Compound  System  Method  Remark  Solute contribution to the specific grain boundary resistance [fΩ m²]  Resistance–area product (RA) [fΩ m²]  Mean electron reflectivity [%]  Ballistic Landauer conductance per unit area [×10¹⁵ S/m²]
W at the (11-23)[1-100] symmetric tilt grain boundary in hcp Ru  substituting for Ru, 1.21 solute atoms per nm²  PBEsol + Landauer transport  the same calculation in r2SCAN missed its lab check on pure metals' clean boundaries; may not be converged  -0.003  0.645  52.7  0.8176
Sn at the Σ3 (112)[11̄0] symmetric tilt grain boundary (coherent twin) in bcc Mo  occupying Mo lattice sites, 8.22 solutes per nm²  r2SCAN + Landauer transport  this method missed its lab check on pure metals' clean boundaries; the solute changed the boundary's structure; may not be converged  0.544  1.20  59.1  0.4906
interstitial N at the Σ7 (321)[-111] symmetric tilt grain boundary in CsCl-type NiAl  GB solute coverage = 3.26 atoms nm⁻²  r2SCAN + Landauer transport  this method missed its lab check on pure metals' clean boundaries; may not be converged  0.504  1.24  56.5  0.4548
Zn at the Σ9 (221)[11̄0] symmetric tilt grain boundary in fcc Cu  occupying Cu lattice sites, 2.61 solutes per nm²  LAK + Landauer transport  the same calculation in r2SCAN missed its lab check on pure metals' clean boundaries; may not be converged  0.001  0.255  22.5  0.8828
RuAl (CsCl structure) Σ3 (112)[11̄0] STGB containing Ag substituted for Ru  GB solute coverage = 2.29 atoms nm⁻²  r2SCAN + Landauer transport  this method missed its lab check on pure metals' clean boundaries; the solute hardly binds there; the solute's site lies off the boundary plane; may not be converged  0.148  0.803  52.3  0.6518